Simulation summary

vdW-DF-cx gives 4H diamond (carbon) in P6₃/mmc, hexagonal a calculated lowest direct band-gap energy E_dir of 5.324 eV. Measurements on C (diamond, Fd-3m) find a smallest direct gap of 7.0 eV (approximate, optical spectrum threshold).